Simulation summary

With DFT (LDA), we obtain for a 5-layer stack of MoS2 in AbA BaB AcA CaC AcA stacking (sites lettered from the bottom, anions in capitals) (remark: not checked against measurements) a vacuum-aligned VBM (upper-side vacuum) of -5.459 eV and a CBM energy referenced to the top-surface vacuum level of -4.663 eV.
With a mean-field microkinetic model on optB88-vdW//rev-vdW-DF2 (worse than guessing on published processes), we obtain for three-step thermal ALD of rhodium on the Rh(111) surface with a Rh(hfacac)(CO)2–O2–CH3OH pulse sequence (doses: 10 Pa for 2 s then 100 Pa for 10 s then 100 Pa for 10 s, with 5 s purges, hfac: hexafluoroacetylacetonate) (remark: this model missed its lab check; the model has no sink for the precursor's carbon, so any that stays limits growth; self-limited growth) a net Rh GPC at 200 °C of 3.5 atoms/nm², a net Rh GPC at 300 °C of 3.3 atoms/nm² and a net Rh GPC at 400 °C of 3.8 atoms/nm².
With r2SCAN+rVV10, we obtain for tris(acetylacetonato)ruthenium adsorbed on a full inhibitor layer of (dimethylamino)trimethylsilane (bound by SiMe3(NMe2) + H* → SiC3H9* + C2H7N; 2.8 per nm²), less one molecule per cell, on a-SiO2 slab with 4.1 surface OH per nm² (supercell area of 1.45 nm²) (remark: not checked against measurements; crowded by its periodic images; one patch of a glass that a learned potential made; the slab has a lower form) an adsorption energy for molecular (undissociated) adsorption, negative if favourable of -0.84 eV.
With DD-r2SCAN, we obtain for Fe on the Si site in β-silicon nitride (total spin moment of 4 μB in the 0 charge state and 5 μB in the -1 charge state) (remark: the spin is unsure; may be a broken-symmetry spin state) a (-/0) thermodynamic transition level above the valence band edge of 1.26 eV and a (-/0) thermodynamic transition level below the conduction band edge of 5.69 eV.
With DFT (r2SCAN), we obtain for an interstitial O2 molecule in amorphous In-Ga-Zn oxide (In:Ga:Zn = 1:3:6) (at a site beside a void where it rests at charge 0 as a triplet O2 molecule, with O bonded to no metal, and O bonded to no metal, Fermi level at the conduction band minimum, against O2 gas) (remark: a learned potential made the glass; not checked against measurements, and a related check on crystals missed; without dispersion; one site in one model; includes a lasting rearrangement of the glass) a formation energy of the defect in the -1 charge state of -0.13 eV and a formation energy of the defect in the -2 charge state of -0.61 eV.
With rev-vdW-DF2, we obtain for N-for-S substitution in a freestanding 1T-phase SnS2 monolayer (remark: a lower bound, as the guest's own compounds aren't counted; not checked against measurements) a formation energy at q = 0 under tin-rich conditions with N2 gas as the nitrogen source of 2.22 eV and a formation energy at q = 0 under sulfur-rich conditions with N2 gas as the nitrogen source of 2.77 eV.
Calculations on CoPdP in P4/nmm, No. 129 (r²SCAN geometry) with r2SCAN+SOC yield an average carrier speed at the Fermi level of 4.05 ×10⁵ m/s.
Calculations on the reaction RuCp2 → C10H9Ru* + H* (by C-H scission, on the surface's metal atoms; RuCp2 = bis(cyclopentadienyl)ruthenium) at a full inhibitor layer of butylphosphonic acid (bound by BuPO3H2 → PC4H10O3* + ½ H2; 5.6 per nm²), less one molecule per cell, on bare TiN(100) (1.78 nm² cell) with r2SCAN+rVV10 (remark: not checked against measurements; from a constrained structure, not a true saddle) yield a saddle-point energy relative to the isolated reactants of 4.77 eV, an activation barrier from the adsorbed state of 5.39 eV and an inhibitor-induced shift in transition-state energy (inhibited minus uninhibited surface, each at its best site) of 4.03 eV.
Calculations on a defect pair of interstitial H and P on the Si site in 4H-silicon carbide (4H polytype, charge +1, spin 1/2, on the hexagonal site of Si, about C3v symmetry, nucleus: C with 4 Si at 1.87 to 1.90 Å, 3.55 Å from the atom with the most spin, mean of 3 alike) with hybrid DFT (HSE06) (remark: this charge is never the stable one) yield a ¹³C hyperfine tensor eigenvalue with the smallest absolute value of 3.99 MHz, an intermediate-magnitude principal value of the ¹³C hyperfine tensor of 4.02 MHz, a largest-magnitude principal component of the carbon-13 HFC tensor of 4.73 MHz and a core spin-polarisation contribution to the ¹³C Fermi contact term of 0.20 MHz.
With transition-state theory on r2SCAN+rVV10, we obtain for trichloro(cyclopentadienyl)hafnium adsorbed on amorphous MoO3 surface bearing 4.1 OH groups per square nanometer, a model of the native oxide on Mo metal (supercell area of 1.46 nm²) (remark: not checked against measurements; one patch of a glass that a learned potential made) an activation energy of non-dissociative desorption at 250 °C (Arrhenius) of 1.02 eV, a log10 of the prefactor of molecular desorption in s⁻¹ at 250 °C of 18.2, a decadic logarithm of the molecular desorption rate constant in s⁻¹ at 150 °C of 6.0, a decadic logarithm of the molecular desorption rate constant in s⁻¹ at 250 °C of 8.4, a decadic logarithm of the molecular desorption rate constant in s⁻¹ at 350 °C of 9.9 and a decadic logarithm of the molecular desorption rate constant in s⁻¹ at 450 °C of 11.0.
Calculations on a Si dangling bond (backed by two C and one N) near the interface of nitrided SiO2 on 4H-SiC(11-20) (0.7 Å into the 4H-SiC from interface 1, Fermi level at the VBM of 4H-SiC, against H2 molecules) with HISS (remark: one site in one model; not checked against measurements) yield a formation energy of the charge state +1 defect from the hydrogen-passivated site of 0.11 eV, a formation energy of the charge state 0 defect from the hydrogen-passivated site of 1.75 eV and a formation energy of the charge state -1 defect from the hydrogen-passivated site of 4.97 eV.
With HSE06 (partly with r2SCAN force constants) + T-matrix and Boltzmann transport, we obtain for Ni on Mg's site in MgO in Fm-3m (neutral, 2 unpaired electrons, 1e20 defects/cm³) (remark: the same calculation in r2SCAN missed its lab check; leaves out scattering by the defect's spin or reorientation) a lattice contribution to the thermal conductivity at 200 K of 71.8 W/(m·K), a lattice contribution to the thermal conductivity at 400 K of 35.1 W/(m·K) and a lattice contribution to the thermal conductivity at 600 K of 22.5 W/(m·K).
Calculations on Cl substituting for Si at the (112)[1-10] symmetric tilt grain boundary in C11b MoSi2 (one solute atom per 0.82 nm²) with DFT (PBEsol) (remark: not checked against measurements) yield a change in ideal work of separation per segregant atom, Rice-Wang thermodynamic model, segregant at its most favourable site on either fracture surface (negative if embrittling) of -3.54 eV.
With r2SCAN+rVV10, we obtain for one Bi atom on free-standing graphene with a single C vacancy (at the transition state for passing through) (remark: the spin state depends on the k-mesh) a Hirshfeld moment on Bi of 0.36 μ_B and a M_tot of 1 μ_B.
Calculations on substitutional Ag on the Nb site at the 1/2⟨111⟩ edge dislocation in niobium metal (Nb) in Im-3m, No. 229 (dislocation with b = 1/2⟨111⟩ lying along ⟨112⟩ in the (110) slip plane, defect–image distance 8.0 Å along the line) with DFT (PBEsol) (remark: the same calculation in r2SCAN missed its lab check in other metals) yield a segregation energy to the dislocation, sign chosen so that positive means attraction of 0.07 eV.
With B2GP-PLYP-D3(BJ)//ωB97X-D3(BJ), we obtain for gaseous AlMeBr2 (name: dibromo(methyl)aluminium) a vertical ionisation energy (VIE) of 10.52 eV and an adiabatic IE of 9.99 eV.
Calculations on gaseous NiI(NH2)⁺ (doublet, rearranged, cation of: amidoiodonickel) with r2SCAN-D4//ωB97X-D3(BJ) (remark: a ground state's spin is unsure) yield a relative electronic energy of the quartet state (doublet = 0) of -0.55 eV.
With r2SCAN+rVV10, we obtain for a C atom (in C4H10AlO; bonded to H, O and 2 C) of reacted AlMe2(OiPr) (split into C4H10AlO (on W) and CH3 (on W)) on bare W(110) slab (coverage = 0.88/nm2) (remark: other products may be lower) a C–H bond length of 1.10 Å, a C–O bond length of 1.45 Å, a bond distance R(C–C) of 1.51 Å and a height above the topmost non-hydrogen atom of the adsorbate-free surface of 3.4 Å.
With rev-vdW-DF2, we obtain for an ordered monolayer of the carboxylic acid C9H18O2 (R-COOH → RCOO* + ½ H2, R = octyl) on adsorbate-free Cu(111) surface (packing density 4.55 molecules/nm², 1 per supercell) (remark: not checked against measurements) a reaction energy per molecule relative to the uncoated surface and gas-phase molecules (negative = favorable) of -1.22 eV, a reaction energy per unit area relative to the uncoated surface and gas-phase molecules (negative = favorable) of -5.6 eV/nm² and a bare-surface work function Φ0 of 5.07 eV.
With DLPNO-CCSD(T)/CBS//B3LYP-D4 plus ωB97M-V/SMD solvation, we obtain for the aqueous oxidation of the Si-H bond of Si(SiH3)(PH2)(OH)-H (a cluster model of silicon with phosphorus) by H2O2 (3 further explicit waters, etchant at 1 mol/L, multistep oxidation) (remark: this method missed its lab check; the change with temperature is unreliable) a log10 of the per-bond transition state theory rate in s⁻¹ at 80 °C in 1 M etchant of -6.4.
Calculations on the silicon nitride wet-etch step in which aqueous HF with acetic acid breaks the Si-N bond of the model cluster Si(OH)3-N(SiH3)2 (1 M pre-complexed etchant, +3 explicit H2O, associative route) with ωB97M-V/SMD//B3LYP-D4 (remark: this method missed its lab check) yield a relative free energy of the product complex (PC) at 25 °C, with the sum of the isolated reactants set to zero of -27.7 kJ/mol.
Calculations on an O atom (bonded to 3 In and 1 Zn; 2.57 Å from the defect) at an O vacancy (charge +2; the missing O was bonded to 4 In and 1 Zn; nearest metals Zn at 2.2 Å, In at 2.5 Å, In at 2.6 Å, In at 2.7 Å and In at 2.8 Å) in amorphous In-Zn-O with In:Zn = 5:1 with HSE06 on r2SCAN geometries (remark: such values missed their lab check; a learned potential made the glass; the sign means little, as η is near 1) yield an oxygen-17 quadrupolar coupling C_Q of -1.85 MHz.
Calculations on MoNiP8 in P-31c (r2SCAN structure) with PBEsol + Boltzmann transport with a constant mean free path (remark: the same calculation in r2SCAN missed its lab check; the mean Hall coefficient's sign depends on the scattering that is assumed) yield a 1/(e·abs(mean RH)) at 295 K of 0.421 ×10²² cm⁻³ and a Hall mobility per nm of mean free path at 295 K of 2.38 cm²/Vs.
With r2SCAN+rVV10, we obtain for AlN:Y (41.7 cat%), layered hexagonal structure with the layers fixed flat (zero stress, one Al28Y20N48 special quasirandom structure (SQS)) an average Bader charge of Al of 2.48 e, an average Bader charge of Y of 1.97 e and an average Bader charge of N of -2.27 e.